With PBE+rVV10L, we obtain for WMoN₂ in P-3m1, trigonal an electronic DOS in a window of about ±0.2 eV centered on the Fermi energy of 0.436 states/eV per atom and a ⟨v_F⟩ of 7.444 10⁵ m/s.

Calculations on a (110)-oriented surface of NiCuAl₂ in P4/mmm, tetragonal (6.2-Å-thick slab) with DFT-LDA yield an electronic DOS in a window of about ±0.2 eV centered on the Fermi energy of 0.398 states/eV per atom.

Calculations on a (111)-oriented surface of Au (11.8-Å-thick slab) with DFT (PBEsol) yield an electronic DOS in a window of about ±0.2 eV centered on the Fermi energy of 0.307 states/eV per atom.

Calculations on a nanosheet of HfSnSe₄ in P2/m, monoclinic (2-layer stack) with DFT (PBE) yield an electronic DOS in a window of about ±0.2 eV centered on the Fermi energy of 0.216 states/eV per atom.

Calculations on a (110)-oriented surface of Fe₂CoNi in P4/mmm, tetragonal (6.1-Å-thick slab) with DFT (PBEsol) yield an electronic DOS in a window of about ±0.2 eV centered on the Fermi energy of 0.909 states/eV per atom, a spin polarization near the Fermi level of -60.48 % and a highest spin moment of any atom of 2.877 μB.

With DFT-LDA, we obtain for a nanosheet of NbS₂ in P6₃/mmc, hexagonal (1-layer) an electronic DOS in a window of about ±0.2 eV centered on the Fermi energy of 0.857 states/eV per atom.

With BLYP, we obtain for Ca₂PtZn in Amm2, orthorhombic an electronic DOS in a window of about ±0.2 eV centered on the Fermi energy of 0.556 states/eV per atom and a ⟨v_F⟩ of 4.896 10⁵ m/s.

Calculations on a (001)-oriented surface of Ni₂Cu₃ in C2/m, monoclinic (8.0-Å-thick slab) with DFT (r2SCAN) (remark: doubtful) yield an electronic DOS in a window of about ±0.2 eV centered on the Fermi energy of 0.949 states/eV per atom.

With DFT (PBE), we obtain for 4H-Ag in P6₃/mmc, hexagonal an electronic DOS in a window of about ±0.2 eV centered on the Fermi energy of 0.276 states/eV per atom and a ⟨v_F⟩ of 13.71 10⁵ m/s.

Calculations on a (010)-oriented surface of AgInSn in Amm2, orthorhombic (6.9-Å-thick slab) with DFT (PBEsol) (remark: doubtful) yield an electronic DOS in a window of about ±0.2 eV centered on the Fermi energy of 0.376 states/eV per atom.

With DFT (PBE), we obtain for a (11-20)-oriented surface of L11 PtCu (9.6-Å-thick slab) (remark: doubtful: the k-mesh, or the interpolation on it, may be too coarse) an electronic DOS in a window of about ±0.2 eV centered on the Fermi energy of 0.580 states/eV per atom.

With DFT (PBEsol), we obtain for rhombohedral Bi (remark: doubtful) an electronic DOS in a window of about ±0.2 eV centered on the Fermi energy of 0.063 states/eV per atom.

Calculations on CuPt-ordered In2AsSb in R3m with DFT (PBEsol) (remark: doubtful) yield an electronic DOS in a window of about ±0.2 eV centered on the Fermi energy of 0.035 states/eV per atom.

With rSCAN, we obtain for Ni₂Ga₃ in P-3m1, trigonal an electronic DOS in a window of about ±0.2 eV centered on the Fermi energy of 0.261 states/eV per atom.

Calculations on the (010) surface of orthorhombic PtSi in Pnma (9.1 Å film) with DFT (PBE) yield an electronic DOS in a window of about ±0.2 eV centered on the Fermi energy of 0.372 states/eV per atom.

Calculations on a (100) slab of TiSi (about 7 Å thick, with zirconium in place of the outermost titanium) with PW91 yield an electronic DOS in a window of about ±0.2 eV centered on the Fermi energy of 0.584 states/eV per atom.

With vdW-DF-C09, we obtain for a nanosheet of 2H-TaS₂ in P6₃/mmc, hexagonal (1-layer) an electronic DOS in a window of about ±0.2 eV centered on the Fermi energy of 0.757 states/eV per atom.

With DFT (PBE), we obtain for CoNiGeSi in Pmn2₁, orthorhombic an electronic DOS in a window of about ±0.2 eV centered on the Fermi energy of 0.363 states/eV per atom.

Calculations on a (100)-oriented surface of SnSi₄CGe₄ in Imm2, orthorhombic (3.8-Å-thick slab) with r²SCAN+D3(BJ) yield an electronic DOS in a window of about ±0.2 eV centered on the Fermi energy of 0.195 states/eV per atom.

Calculations on the (100) surface of PdNiSi2 in P21 (9.0 Å film) with DFT (PBE) yield an electronic DOS in a window of about ±0.2 eV centered on the Fermi energy of 0.376 states/eV per atom.

Calculations on a (010)-oriented surface of Pt₅NiSi₃ in Amm2, orthorhombic (16.9-Å-thick slab) with DFT (PBEsol) yield an electronic DOS in a window of about ±0.2 eV centered on the Fermi energy of 0.244 states/eV per atom.

Calculations on a (100)-oriented surface of TiTaSiGe in Pmmn, orthorhombic (3.6-Å-thick slab) with DFT (PBEsol) yield an electronic DOS in a window of about ±0.2 eV centered on the Fermi energy of 0.776 states/eV per atom.

With DFT (PBEsol), we obtain for NiCo₂SiGe in P-6m2, hexagonal an electronic DOS in a window of about ±0.2 eV centered on the Fermi energy of 0.898 states/eV per atom.

Calculations on a (010)-oriented surface of TaVH in Fdd2, orthorhombic (4.5-Å-thick slab) with r²SCAN+rVV10 yield an electronic DOS in a window of about ±0.2 eV centered on the Fermi energy of 0.745 states/eV per atom.